PBEsol predicts that foordite tin niobate (-4.5% biaxial strain in the (001) plane, other dimensions held) has a low-frequency dielectric constant of 48.5.
SG4 predicts that Be2Zn2Te3S (Pm, no. 6) (remark: doubtful) has a low-frequency dielectric constant of 10.5.
PBEsol gives Ga4Al2As5P (Cm, no. 8) (remark: doubtful) a low-frequency dielectric constant of 13.3.
r2SCAN predicts that SrLiAuGeS2Se2 (P1, no. 1) (remark: doubtful) has a low-frequency dielectric constant of 13.5.
r2SCAN gives Rb2InScS4 (P-3m1) a low-frequency dielectric constant of 12.5.
r2SCAN gives BeInAlTe2Se2 (C2, no. 5) (remark: doubtful) a low-frequency dielectric constant of 9.9.
PBEsol gives Cs3ClBr2 (P-3m1, no. 164) a low-frequency dielectric constant of 5.8.
r2SCAN gives BaSr3SbBr5 (Imm2, no. 44) a low-frequency dielectric constant of 8.4.
r2SCAN gives NaAg2BiCl6 (R3) a low-frequency dielectric constant of 10.6.
r2SCAN predicts that Ag2PbGeS2Se2 (C2, no. 5) has a low-frequency dielectric constant of 25.4.
PBEsol predicts that SrCO3 (R3m) (+1% uniaxial strain along [1-100]) has a low-frequency dielectric constant of 8.8. In the lab, unstrained SrCO3 (phase not stated) shows a static permittivity of 8.85 (291 K, at 0.2 MHz).
r2SCAN+D3(BJ)-ATM predicts that NaGeCl3 (R3c, no. 161) (+1.5% biaxial strain in the (0001) plane) has a low-frequency dielectric constant of 5.1.
r2SCAN gives SrIn2I4 (C2/m, no. 12) (at 4 GPa) a low-frequency dielectric constant of 21.8.
PBEsol gives MgCd3S3Se (P3m1) (-2.4% biaxial strain in the (0001) plane) (remark: doubtful) a low-frequency dielectric constant of 8.9.
r2SCAN predicts that Rb2CaCl2I2 (I4/mmm, no. 139) (-1% biaxial strain in the (001) plane) has a low-frequency dielectric constant of 6.8.
r2SCAN gives HgGaAlTe3Se (P1, no. 1) a low-frequency dielectric constant of 12.8.